DFT results

methylated amorphous SiO2 (a model of SiOCH), with 2.8 Si-CH3 and 1.4 OH per nm², reaction O-H* + Hf(NMe2)4 → O-Hf(NMe2)3* + HNMe2 (Hf(NMe2)4 = tetrakis(dimethylamido)hafnium) at a full inhibitor layer of bis(dimethylamino)dimethylsilane (bound by SiMe2(NMe2)2 + H* → SiC4H12N* + C2H7N; 0.7 per nm²), 1.45 nm² cell, gas at 10 Pa by transition-state theory on optB88-vdW//r²SCAN+rVV10 (remark: not checked against measurements; one patch of a glass that a learned potential made; the slab may have a lower form; with estimated vibrations) => Ea for desorption of the gaseous product (Arrhenius, 250 °C) 0.72 eV, log10[k_des(product) (s⁻¹)] at 250 °C 10.8
a-InGaZnO (In:Ga:Zn = 3:1:1), In atom (bonded to 6 O; 2.78 Å from the defect) at interstitial H (charge -1; as a hydroxyl; nearest metals In at 2.5 Å, In at 2.6 Å, In at 2.7 Å, Zn at 2.8 Å and In at 2.8 Å) by HSE06 on r²SCAN geometries (remark: such values missed their lab check, which had only other elements; a learned potential made the glass; metals trap two of the electrons, and in HSE06 such forms are almost never as stable as charge +1; includes a lasting rearrangement of the glass) => ¹¹⁵In NQCC (C_Q) -253 MHz
3C-SiC:B (F-43m, [B] = 1.8×10²¹ cm⁻³, 3.7% of C sites), periodic array of neutral dopants, at the undoped r2SCAN lattice, no spin-orbit coupling by HSE06 on r²SCAN geometries (remark: not checked against measurements; its carriers are neither clearly free nor bound) => band velocity relative to the undoped band's (corrected for the array's band folding, valence band, at the level that one hole per dopant would reach) 0.96, spectral weight remaining in the unfolded VB where the Fermi level would lie for one hole per dopant 64 %, share of the band on B (valence band, at the level that one hole per dopant would reach) 16 %, share of the band on the replaced atom before doping (valence band, at the level that one hole per dopant would reach) 2.7 %
amorphous In-Zn oxide (In:Zn = 1:5), Zn atom (bonded to 4 O; 3.10 Å from the defect) at interstitial H (charge -1; as a hydroxyl; nearest metals Zn at 2.4 Å, Zn at 2.4 Å, Zn at 2.6 Å, Zn at 2.8 Å and Zn at 2.9 Å) by LAK on r²SCAN geometries (remark: such values missed their lab check; a learned potential made the glass; it may ionize in a larger cell; metals trap two of the electrons, and in HSE06 such forms are almost never as stable as charge +1; includes a lasting rearrangement of the glass) => C_Q(⁶⁷Zn) 17.8 MHz